- gas-phase ligand exchange CoCp2 + AlCl3 → CoCpCl + AlCpCl2: r2SCAN-D4//ωB97X-D3(BJ) (remark: not checked against measurements; spin-contaminated) transition-state enthalpy at 298 K (relative to the separated reactants, doublet path, step 2 of 2) -12.9 kJ/mol